crystal  symmetry  system  theory  result
In₃GaAs₄  No. 8  -  PBE  volume 28.2 A^3/atom
GeSi₇  No. 6  phosphorus on the silicon site (site 1 of 7), 1 in 28  PBEsol  substitution energy E_sub 0.24 eV
AgAl₃  No. 187  -  PBEsol  volume 16.3 A^3/atom
alpha-quartz GeO2  P3221  (0001) surface, 5.8 Å film  RPBE  ionization energy 7.99 eV